1. ordered EuCd0.5Zn0.5 (P4/mmm): r2SCAN+rVV10 bulk modulus K 38 GPa
2. Mg16S15Cl (I-43m), (100) slab: r2SCAN surface energy σ 0.75 J/m²
3. Fe2GeO4 (Fd-3m): r2SCAN+U net magnetization 0.00 μ_B/atom
4. Bi7AlTi16O44 (P1): r2SCANh E_form -2.81 eV atom⁻¹
5. Rb2Al2Sb2O7 (P-3m1): r2SCAN+rVV10 atomic volume 17.7 Å³ per atom
6. LiBSe2 (I-42d), (102) slab: r2SCAN surface energy σ 0.38 J/m²
7. CoSb3 (Im-3): r2SCAN density ρ 7.59 g/cm^3, energy relative to competing phases -74 meV atom⁻¹, cohesion energy 3.23 eV atom⁻¹; vs observed: density 7.64 g/cm³ (skutterudite)
8. LiNb2CS2 (P3m1), nonmagnetic calculation: r2SCAN calculated band-gap energy 0.00 eV
9. Sc3InS (Pnma), (301) slab: r2SCAN+rVV10 E_vac − EF 3.50 eV
10. ordered ZnTe0.25Se0.75 (I-42m), (102) slab: r2SCAN+rVV10 surface energy σ 0.51 J/m²
11. CuHg8Cd3Te12 (P1), (111) slab: r2SCAN+rVV10 surface energy σ 0.31 J/m²
12. Ta3Te2 (I4/mmm): r2SCAN+rVV10 density ρ 11.86 g/cm^3, energy relative to competing phases 16 meV atom⁻¹, cohesion energy 6.29 eV atom⁻¹, DOS at EF 0.45 per eV per atom
13. MgIr2O6 (P-31m), neutral O vacancy, O-rich: r2SCAN formation energy E_f 2.71 eV
14. ordered InTe0.5S2.5 (P1): r2SCAN+rVV10, without spin-orbit coupling, over all directions conduction-band effective mass 1.00 mₑ
15. K3Au5Pb (Imma), (101) slab: the study of adsorption in HSE06+D4 (starting from r2SCAN's structures) HSE06-D4 Ead of H -0.54 eV
16. Hf3Al2 (P42/mnm): r2SCAN+rVV10 modulus of rigidity 77 GPa, E 192 GPa